r2SCAN gives an extra Co atom in amorphous CaMgSi2O6 (charge +2, mean over cells' lowest sites) (remark: this method missed its lab check; a learned potential made the glass) a minimum interatomic distance to Co of 1.91 Å.
PBEsol predicts that Co replacing Ru at the 1/3⟨11-20⟩(0001) edge dislocation in Ru (P63/mmc) (Burgers vector b = 1/3⟨11-20⟩, dislocation line ∥ ⟨1-100⟩, glide plane (0001), defect spacing along the line 9.3 Å) has a shortest interatomic distance to Co at the core of 2.44 Å, a Löwdin charge on Co at the dislocation core of 0.35 e, a lowest-energy site to core center distance of 1.6 Å and a percentage excess in Voronoi volume at its preferred site in the pristine core of -2.6 %.
r2SCAN gives an extra Co atom in fluorosilicate glass (SiOF) with 7% F (charge +1, mean over cells' lowest sites) (remark: this method missed its lab check; the glass is a bond-switching model) a minimum interatomic distance to Co of 2.06 Å.
PBEsol gives Co_Cu at the 60° 1/2⟨110⟩ dislocation in Cu (Fm-3m) (slip vector 1/2⟨110⟩ on (111), line sense along ⟨110⟩, one defect per 7.6 Å of dislocation length) a shortest interatomic distance to Co at the core of 2.45 Å, a Löwdin charge on Co at the dislocation core of -0.04 e, a Hirshfeld μ(Co), core site of 1.01 μB, a lowest-energy site to core center distance of 5.4 Å and a percentage excess in Voronoi volume at its preferred site in the pristine core of -2.0 %.
r2SCAN gives an added Co atom in a-SiN:H (H content 20 at.%) (for q = -1, averaged over cells with only the lowest-energy site of each counted) (remark: this method missed its lab check; the glass is a bond-switching model) a minimum interatomic distance to Co of 1.48 Å.
r2SCAN gives an extra Co atom in porous organosilicate dielectric (SiCOH) with 2 CH3 : 3 Si (for q = 0, averaged over cells with only the lowest-energy site of each counted) (remark: this method missed its lab check; the glass is a bond-switching model) a minimum interatomic distance to Co of 1.54 Å.